First-principles data

amorphous Si3N4 with 4.3 NH2 and 4.3 NH per nm², reaction [C4H10O3Si]H* + Ru(EtCp)2 → [C4H10O3Si]Ru(EtCp)* + EtCpH (Ru(EtCp)2 = bis(ethylcyclopentadienyl)ruthenium) at a full inhibitor layer of butyltrihydroxysilane (bound by Si(nBu)(OH)3 + NH2* → SiC4H11O3* + NH3; 3.4 per nm²), less one molecule per cell,, 1.16 nm² cell, gas at 10 Pa
functional: transition-state theory on r2SCAN+rVV10
remark: not checked against measurements; its edge-sharing tetrahedra may be unusually reactive; one patch of a glass that a learned potential made; the reference layer relaxed to a lower form; the slab has a lower form; with estimated vibrations
Arrhenius activation energy of the surface reaction starting from the adsorbed state at 250 °C: 2.14 eV
lg(A/s⁻¹) for the forward reaction of the adsorbed reactant, T = 250 °C: 12.9
log10 of the rate constant from the adsorbed state in s⁻¹ at 250 °C: -7.7
log10 k_r (reverse reaction, k_r in s⁻¹) at 250 °C: 4.6
E_a for desorption of the gaseous product (Arrhenius, 250 °C): 1.79 eV
base-10 logarithm of the Arrhenius A factor for release of the gaseous product from the surface, in s⁻¹, at 250 °C: 18.4

(110) face of molybdenum with a half monolayer of atomic oxygen adsorbed in threefold hollow positions (2×1 periodicity), reaction Hf(NMe2)4 → C8H23HfN4* + H* (by C-H scission, on the surface's metal atoms; Hf(NMe2)4 = tetrakis(dimethylamido)hafnium), 1.12 nm² cell, gas at 10 Pa
functional: transition-state theory on optB88-vdW//r2SCAN+rVV10
remark: r2SCAN+rVV10 missed its lab check on sticking probabilities; a lower path may exist; crowded by its periodic images; other bonds change too; the adsorbed molecule has a nearly broken bond; with estimated vibrations
Arrhenius activation energy of the surface reaction starting from the adsorbed state at 250 °C: 0.82 eV
log10 of the rate constant from the adsorbed state in s⁻¹ at 250 °C: 4.7

amorphous Al2O3 with 7.2 OH per nm², carrying the product of MoF6 → MoF5* + F* (with one of the surface's O pulled off it and onto the Mo in the product's settled form, so that the unit has no bond to the surface), reaction MoOF5* + H2 → MoHOF4* + HF, 1.11 nm² cell, gas at 10 Pa
functional: transition-state theory on r2SCAN+rVV10
remark: not checked against measurements; one patch of a glass that a learned potential made; the precursor's own reaction is doubtful; the slab has a lower form
Arrhenius activation energy of the surface reaction starting from the adsorbed state at 250 °C: 1.60 eV
lg(A/s⁻¹) for the forward reaction of the adsorbed reactant, T = 250 °C: 10.9
log10 of the rate constant from the adsorbed state in s⁻¹ at 250 °C: -4.5
log10 k_r (reverse reaction, k_r in s⁻¹) at 250 °C: 4.0
E_a for desorption of the gaseous product (Arrhenius, 250 °C): 0.47 eV
base-10 logarithm of the Arrhenius A factor for release of the gaseous product from the surface, in s⁻¹, at 250 °C: 15.7

methylated amorphous SiO2 as a model for SiOCH, with 2.8 Si–CH3 nm⁻² and 1.4 OH nm⁻², reaction O-H* + benzaldehyde → O-(benzaldehyde·H)*, 1.45 nm² cell, gas at 10 Pa
functional: transition-state theory on HSE06-D3(BJ)//r2SCAN+rVV10
remark: r2SCAN+rVV10 missed its lab check on sticking probabilities; a lower, reacted state exists; one patch of a glass that a learned potential made; the slab may have a lower form
Arrhenius activation energy of the surface reaction starting from the adsorbed state at 250 °C: 1.66 eV
log10 of the rate constant from the adsorbed state in s⁻¹ at 250 °C: -3.8
log10 k_r (reverse reaction, k_r in s⁻¹) at 250 °C: -0.6
lg(r_f / s⁻¹) per site, reverse reaction excluded, T = 250 °C: -9.3

amorphous HfO2 with 6.7 OH/nm², reaction C3H9OSi* + H2O → C3H10OSi + OH* at a full inhibitor layer of (diethylamino)trimethylsilane (bound by SiMe3(NEt2) + H* → SiC3H9* + C4H11N; 2.5 per nm²), 1.19 nm² cell, gas at 10 Pa
functional: transition-state theory on r2SCAN+rVV10
remark: this method missed its lab check on layers' densities and losses; one patch of a glass that a learned potential made
Arrhenius activation energy of the surface reaction starting from the adsorbed state at 250 °C: 0.72 eV
lg(A/s⁻¹) for the forward reaction of the adsorbed reactant, T = 250 °C: 12.0
log10 of the rate constant from the adsorbed state in s⁻¹ at 250 °C: 5.1
log10 k_r (reverse reaction, k_r in s⁻¹) at 250 °C: 12.6
log10 of the reaction probability at 250 °C: -4.0

pristine Cu(111), reaction Hf(NEtMe)4 → C12H31HfN4* + H* (by C-H scission; Hf(NEtMe)4 = tetrakis(ethylmethylamido)hafnium) at a full inhibitor layer of acetic acid (bound by AcOH → C2H3O2* + ½ H2; 6.7 per nm²), less one molecule per cell,, 1.48 nm² cell, gas at 10 Pa
functional: transition-state theory on optB88-vdW//r2SCAN+rVV10
remark: not checked against measurements; an unconfirmed saddle; the inhibitors move aside, over an unknown barrier; with estimated vibrations
Arrhenius activation energy of the surface reaction starting from the adsorbed state at 250 °C: 1.34 eV
log10 of the rate constant from the adsorbed state in s⁻¹ at 250 °C: -0.5
log10 of the reaction probability at 250 °C: -12.6

amorphous Ta2O5 with 4.7 OH/nm², reaction C5H13O3Si* + H2O → C5H14O3Si + OH* at a full inhibitor layer of trimethoxy(propyl)silane (bound by Si(nPr)(OMe)3 + H* → SiC5H13O2* + CH4O; 1.6 per nm²), 1.27 nm² cell, gas at 10 Pa
functional: transition-state theory on rev-vdW-DF2//r2SCAN+rVV10
remark: r2SCAN+rVV10 missed its lab check on layers' densities and losses; one patch of a glass that a learned potential made; the slab has a lower form
Arrhenius activation energy of the surface reaction starting from the adsorbed state at 250 °C: 1.00 eV
log10 of the rate constant from the adsorbed state in s⁻¹ at 250 °C: 2.2
log10 k_r (reverse reaction, k_r in s⁻¹) at 250 °C: 5.5
E_a for desorption of the gaseous product (Arrhenius, 250 °C): 1.31 eV
250 °C desorption rate constant of the gaseous product, as log10(k/s⁻¹): 7.5
log10 of the reaction probability at 250 °C: -9.5

bare Pt(111), reaction [C2H3O2]* + MoCl5 → Cl* + [C2H3O2]MoCl4* at a full inhibitor layer of acetic acid (bound by AcOH → C2H3O2* + ½ H2; 7.2 per nm²), 1.67 nm² cell, gas at 10 Pa
functional: transition-state theory on optB88-vdW//r2SCAN+rVV10
remark: not checked against measurements; an unconfirmed saddle; each molecule is taken to wait as the bound ion; the adsorbed precursor is ionized, so this holds only at about one per cell; with estimated vibrations
Arrhenius activation energy of the surface reaction starting from the adsorbed state at 400 °C: 2.67 eV
log10 of the rate constant from the adsorbed state in s⁻¹ at 400 °C: -8.1

pristine Ru(0001), reaction Ru(tmm)(CO)3 → C7H5O3Ru* + H* (by C-H scission; Ru(tmm)(CO)3 = tricarbonyl(trimethylenemethane)ruthenium) at a full inhibitor layer of ethanethiol (bound by EtSH → C2H5S* + ½ H2; 6.3 per nm²), 1.57 nm² cell, gas at 10 Pa
functional: transition-state theory on r2SCAN+rVV10
remark: not checked against measurements; a higher saddle may lie on the way; the inhibitors move aside, over an unknown barrier; with estimated vibrations
Arrhenius activation energy of the surface reaction starting from the adsorbed state at 250 °C: 2.87 eV
lg(A/s⁻¹) for the forward reaction of the adsorbed reactant, T = 250 °C: 12.5
log10 of the rate constant from the adsorbed state in s⁻¹ at 250 °C: -15.2
log10 k_r (reverse reaction, k_r in s⁻¹) at 250 °C: 5.5
log10 of the reaction probability at 250 °C: -29.7

pristine W(110), reaction Ta(NtBu)(NMe2)3 → Ta(NtBu)(NMe2)2* + NMe2* (Ta(NtBu)(NMe2)3 = (tert-butylimido)tris(dimethylamido)tantalum) at a full inhibitor layer of (dimethylamino)trimethylsilane (bound by SiMe3(NMe2) → SiC5H14N* + ½ H2; 2.0 per nm²), less one molecule per cell,, 1.48 nm² cell, gas at 10 Pa
functional: transition-state theory on r2SCAN+rVV10
remark: not checked against measurements; with estimated vibrations
Arrhenius activation energy of the surface reaction starting from the adsorbed state at 250 °C: 0.68 eV
lg(A/s⁻¹) for the forward reaction of the adsorbed reactant, T = 250 °C: 13.1
log10 of the rate constant from the adsorbed state in s⁻¹ at 250 °C: 6.6
log10 k_r (reverse reaction, k_r in s⁻¹) at 250 °C: 6.1
lg(r_f / s⁻¹) per site, reverse reaction excluded, T = 250 °C: 4.1

bare NiSi(010), in the setting Pnma, whose b is the shortest axis, reaction HfCl4 → HfCl3* + Cl* at a full inhibitor layer of (dimethylamino)trimethylsilane (bound by SiMe3(NMe2) → SiC5H14N* + ½ H2; 0.9 per nm²), 1.13 nm² cell, gas at 10 Pa
functional: transition-state theory on r2SCAN+rVV10
remark: not checked against measurements; the slab has a lower form; with estimated vibrations
Arrhenius activation energy of the surface reaction starting from the adsorbed state at 250 °C: 0.72 eV
lg(A/s⁻¹) for the forward reaction of the adsorbed reactant, T = 250 °C: 13.1
log10 of the rate constant from the adsorbed state in s⁻¹ at 250 °C: 6.2
log10 k_r (reverse reaction, k_r in s⁻¹) at 250 °C: 7.2
lg(r_f / s⁻¹) per site, reverse reaction excluded, T = 250 °C: 4.1

TiN (100), bare, reaction [CH3O]* + Ru(tmm)(CO)3 → [CH3O]Ru(tmm)(CO)2* + CO (Ru(tmm)(CO)3 = tricarbonyl(trimethylenemethane)ruthenium) at a full inhibitor layer of trimethoxy(propyl)silane (bound by Si(nPr)(OMe)3 → SiC5H13O2* + CH3O*; 1.7 per nm²), less one molecule per cell,, 1.78 nm² cell, gas at 10 Pa
functional: transition-state theory on r2SCAN+rVV10
remark: not checked against measurements; a spectator ligand has slipped on or left its metal; from a constrained structure, not a true saddle; with estimated vibrations
Arrhenius activation energy of the surface reaction starting from the adsorbed state at 250 °C: 2.09 eV
lg(A/s⁻¹) for the forward reaction of the adsorbed reactant, T = 250 °C: 13.1
log10 of the rate constant from the adsorbed state in s⁻¹ at 250 °C: -7.1
log10 k_r (reverse reaction, k_r in s⁻¹) at 250 °C: 9.5
log10 of the reaction probability at 250 °C: -10.1